{"compound": "amorphous oxide with a metal composition of In:Ga:Zn = 3:2:1", "system": "O atom (bonded to 1 In and 2 Ga; 2.20 Å from the defect) at interstitial H (charge -1; as a hydroxyl; nearest metals Ga at 2.3 Å, Ga at 2.6 Å, Zn at 2.6 Å, Ga at 2.7 Å and In at 2.9 Å)", "method": "r2SCAN meta-GGA", "remark": "such values missed their lab check; a learned potential made the glass; it may ionize in a larger cell; metals trap two of the electrons, and in HSE06 such forms are almost never as stable as charge +1", "¹⁷O quadrupolar coupling constant C_Q [MHz]": 3.50, "asymmetry parameter η of the electric field gradient tensor": 0.86}
{"compound": "a-Ga-Zn-O (cation ratio Ga:Zn = 2:1)", "system": "O atom (bonded to 2 Ga and 1 Zn; 3.05 Å from the defect) at interstitial H (charge -1; as H on metal; nearest metals Ga at 1.6 Å, Zn at 1.8 Å, Zn at 3.0 Å, Ga at 3.4 Å and Ga at 3.4 Å)", "method": "LAK on r²SCAN geometries", "remark": "such values missed their lab check; a learned potential made the glass; usually not the lowest form at this charge", "¹⁷O quadrupolar coupling constant C_Q [MHz]": 4.73}
{"compound": "a-In-Ga-O (cation ratio In:Ga = 1:2)", "system": "O atom (bonded to 3 Ga; 3.33 Å from the defect) at an O vacancy (charge +2; the missing O was bonded to 1 In and 2 Ga; nearest metals Ga at 2.0 Å, Ga at 2.1 Å, In at 2.2 Å, Ga at 3.3 Å and Ga at 3.5 Å)", "method": "LAK on r²SCAN geometries", "remark": "such values missed their lab check; a learned potential made the glass", "¹⁷O quadrupolar coupling constant C_Q [MHz]": 5.68}
{"compound": "amorphous oxide with a metal composition of In:Ga:Zn = 1:4:1", "system": "O atom (bonded to 1 In, 2 Ga and 1 Zn; 2.51 Å from the defect) at an O vacancy holding two H (charge 0; as two H on metals; the missing O was bonded to 1 In, 1 Ga and 1 Zn; nearest metals Zn at 2.1 Å, Ga at 2.2 Å, In at 2.6 Å, Ga at 2.8 Å and Zn at 3.1 Å)", "method": "HSE06 on r²SCAN geometries", "remark": "such values missed their lab check; a learned potential made the glass", "¹⁷O quadrupolar coupling constant C_Q [MHz]": 1.69}
{"compound": "a-Ga-Zn-O (cation ratio Ga:Zn = 5:1)", "system": "O atom (bonded to 3 Ga; 2.81 Å from the defect) at an O vacancy holding one H (charge +1; as H on metal; the missing O was bonded to 3 Ga; nearest metals Ga at 1.6 Å, Ga at 1.9 Å, Ga at 2.3 Å, Ga at 3.2 Å and Ga at 3.6 Å)", "method": "LAK on r²SCAN geometries", "remark": "such values missed their lab check; a learned potential made the glass; includes a lasting rearrangement of the glass", "¹⁷O quadrupolar coupling constant C_Q [MHz]": 5.36}
{"compound": "a-In-Zn-O (cation ratio In:Zn = 2:1)", "system": "O atom (bonded to 3 In at 2.09 to 2.17 Å), pristine, quenched model 3", "method": "r²SCAN with semicore states", "remark": "such values missed their lab check; a learned potential made the glass", "¹⁷O quadrupolar coupling constant C_Q [MHz]": -4.41}
{"compound": "a-In-Zn-O (cation ratio In:Zn = 1:2)", "system": "O atom (bonded to 1 In and 3 Zn; 2.98 Å from the defect) at an O vacancy holding one H (charge +1; as H on metal; the missing O was bonded to 2 In and 2 Zn; nearest metals Zn at 2.0 Å, In at 2.1 Å, Zn at 2.1 Å, In at 2.5 Å and Zn at 2.9 Å)", "method": "r2SCAN meta-GGA", "remark": "such values missed their lab check; a learned potential made the glass", "¹⁷O quadrupolar coupling constant C_Q [MHz]": 3.48, "asymmetry parameter η of the electric field gradient tensor": 0.09}
{"compound": "Ga2O3 (amorphous)", "system": "O atom (bonded to 2 Ga at 1.79 to 1.82 Å), pristine, quenched model 6", "method": "LAK on r²SCAN geometries", "remark": "such values missed their lab check; a learned potential made the glass; the sign means little, as η is near 1", "¹⁷O quadrupolar coupling constant C_Q [MHz]": -4.34}